DFT results

Q: What does r2SCAN meta-GGA give for the neutral In vacancy (next to 6 Pd) in PdIn (C2/m, #12) (30-atom cell)?
A: The average DOS within approximately ±0.4 eV of the Fermi level is 0.378 states/eV per atom.

Q: What does DFT (PBEsol) give for In<sub>4</sub>GaAs<sub>2</sub>Sb<sub>3</sub> (Imm2, #44)?
A: The frequency of the lowest Γ-point optical mode (negative values denote imaginary frequencies) is 31.66 cm-1.

Task: estimate the HSE06 hybrid DFT result for the neutral Si vacancy (next to 8 Nb and 2 Si) in Nb<sub>4</sub>VSi<sub>3</sub> (C2/c, #15) (32-atom cell).
Answer: average DOS within approximately ±0.4 eV of the Fermi level 0.432 states/eV per atom

Task: estimate the LDA (VWN) result for a Ta-on-Ti substitution in full-Heusler TiNi<sub>2</sub>Sn (1 in 8).
Answer: average DOS within approximately ±0.4 eV of the Fermi level 0.640 states/eV per atom

Q: What does WC give for the (001) surface of Mn2Pd3Au6 (C2/m) (9.8 Å film)?
A: The net magnetic moment μ is 0.85 μB/atom.

Task: estimate the r²SCAN+rVV10 result for the neutral In vacancy (site 1 of 4) in a sheet of In<sub>2</sub>GaTeSe<sub>2</sub> (36-atom cell, from the pure elements) (remark: doubtful: it includes the strain energy of another functional's geometry).
Answer: formation energy E<sub>f</sub> 3.61 eV

Task: estimate the r²SCAN+rVV10 result for Fe2Si7GeAs3P5 (P1).
Answer: median optical excitation energy 3.948 eV

Task: estimate the HSE06 hybrid DFT result for SnBiSe (P3m1, #156).
Answer: calculated lowest direct bandgap 0.410 eV

Q: What does HSE06 hybrid DFT give for GeC7 (Cm)?
A: The calculated E<sub>gap</sub> is 2.49 eV.

Q: What does BEEF-vdW give for a P-on-As substitution (site 2 of 3) in La<sub>2</sub>RuNi<sub>3</sub>As<sub>4</sub> (C222, #21) (1 in 12) (remark: doubtful: it includes the strain energy of another functional's geometry)?
A: The substitution energy E<sub>sub</sub> is -0.38 eV.

Q: What does PET-MAD-S 1.6 (machine-learned potential) give for Ti<sub>3</sub>NbC<sub>2</sub>N<sub>2</sub>(11-20) (R3m, #160) (7.6 Å film)?
A: The surface energy σ is 3.31 J/m^2.

Q: What does r2SCAN meta-GGA give for the neutral Mg vacancy in MgAg<sub>2</sub>AsS<sub>4</sub> (I-4, #82) (32-atom cell)?
A: The average displacement of first-nearest-neighbor atoms away from the defect site is -0.134 Å and the maximum atomic displacement in the host lattice is 0.280 Å.

Task: estimate the DFT (PBEsol) result for SrMgAu<sub>2</sub>Zn<sub>2</sub> (P-3m1, #164) (remark: without LO-TO splitting).
Answer: highest phonon wavenumber at q = 0 (without LO–TO splitting) 221 cm-1

Task: estimate the DFT-LDA result for Ir<sub>8</sub>Te<sub>5</sub>S<sub>7</sub> (P1, #1) (remark: doubtful: it includes the strain energy of another functional's geometry).
Answer: mixing energy relative to Ir<sub>2</sub>S<sub>3</sub> and Ir<sub>2</sub>Te<sub>3</sub> in the Pbcn structure 210.3 meV atom⁻¹

Task: estimate the LAK result for a Cl-on-S substitution in Ag<sub>3</sub>VSSe<sub>3</sub> (R3m, #160) (1 in 4).
Answer: total spin moment m<sub>s</sub> of the cell 1 μ_B and largest local magnetic moment (spin contribution) 1.314 μ_B

Task: estimate the HISS result for a thin (100)-oriented layer of Rh<sub>6</sub>CoPt<sub>2</sub> (about 11 Å thick (on the ordered crystal's own axes), with Ir for the outermost Rh) (remark: doubtful: the cells may be in different spin or electronic states, so their differences needn't come from the stated change).
Answer: average DOS within approximately ±0.2 eV of the Fermi level 0.443 states/eV per atom and electron spin polarization in an energy window around E<sub>F</sub> -32.99 %

Task: estimate the HSE12s result for the neutral In vacancy in GdCu<sub>4</sub>In (F-43m, #216) (24-atom cell).
Answer: calculated E<sub>LUMO</sub> − E<sub>HOMO</sub> 0.000 eV and largest local magnetic moment (spin contribution) 6.961 μ_B

Task: estimate the HSE06 hybrid DFT result for a neutral N vacancy (site 3 of 6) in ZrTi4NbN6 (P3m1) (48-atom cell) (remark: doubtful: the cells may differ in a second way, such as a distortion that only some of them made, so their differences needn't come from the stated change).
Answer: average DOS within approximately ±0.4 eV of the Fermi level 0.320 states/eV per atom

Task: estimate the revTPSS result for the (001) surface of AlSiP3 (Pnma) (9.1 Å film).
Answer: electron affinity (EA) 4.85 eV

Q: What does rVV10 give for an atomically thin sheet of ScInS<sub>3</sub> (Cmc2<sub>1</sub>, #36) (1 layer)?
A: The ionization potential is 6.64 eV.

Task: estimate the HSE06 hybrid DFT result for Ru<sub>3</sub>Co<sub>2</sub>Ni<sub>2</sub> (Cm, #8).
Answer: average DOS within approximately ±0.2 eV of the Fermi level 0.533 states/eV per atom, electron spin polarization in an energy window around E<sub>F</sub> -19.49 % and largest local magnetic moment (spin contribution) 2.205 μ_B

Q: What does HSE06 hybrid DFT give for Hg substituting for Au (site 1 of 4) in Mg2Au9Zn (P4/mmm) (1 in 18) (remark: doubtful)?
A: The average DOS within approximately ±0.4 eV of the Fermi level is 0.232 states/eV per atom.

Q: What does DFT (PBEsol) give for an Ag-on-Pd substitution (next to 3 Ni and 9 Pd) in Pd<sub>5</sub>Ni (R32, #155) (1 in 20)?
A: The average DOS within approximately ±0.4 eV of the Fermi level is 1.620 states/eV per atom, the electron spin polarization in an energy window around E<sub>F</sub> is -39.16 %, the total spin moment m<sub>s</sub> of the cell is 9.46 μ_B and the largest local magnetic moment (spin contribution) is 0.961 μ_B.

Task: estimate the r²SCAN+D3(BJ) result for a sheet of Mo2SeTe3 (Pm) (1 layer).
Answer: average DOS within approximately ±0.2 eV of the Fermi level 0.208 states/eV per atom

Q: What does HSE06 hybrid DFT give for a Si-on-Al substitution (site 1 of 3) in MnAl<sub>6</sub> (Cmcm, #63) (1 in 36)?
A: The average DOS within approximately ±0.4 eV of the Fermi level is 0.211 states/eV per atom.

Task: estimate the PET-OMat-S (machine-learned potential) result for Cr<sub>2</sub>AgS<sub>4</sub> (C2/m, #12).
Answer: volume 18.5 Å3/atom

Task: estimate the r2SCAN meta-GGA result for Hf<sub>3</sub>ZrO<sub>8</sub> (Pm, #6).
Answer: electron effective mass 0.97 m0

Task: estimate the DFT (PBEsol) result for a thin (100)-oriented layer of VTaC<sub>2</sub> (about 13 Å thick, with Cr for the outermost V).
Answer: workfunction 4.27 eV

Q: What does r2SCAN meta-GGA give for Ca substituting for La in Ba3Mg4La (P4/mmm) (1 in 4)?
A: The average DOS within approximately ±0.4 eV of the Fermi level is 0.937 states/eV per atom.

Task: estimate the DFT (PBEsol) result for the neutral Nb vacancy (site 2 of 2) in Nb<sub>3</sub>W<sub>4</sub>Mo (P4/mmm, #123) (32-atom cell, from the pure elements).
Answer: formation energy E<sub>f</sub> 5.04 eV

Task: estimate the DFT (PBEsol) result for a P-on-S substitution in PuS (Fm-3m, #225) (1 in 16).
Answer: substitution energy E<sub>sub</sub> 1.22 eV

Task: estimate the HSE06 hybrid DFT result for KRbSn<sub>2</sub>S<sub>2</sub>O (C2/m, #12).
Answer: calculated E<sub>gap</sub> 1.41 eV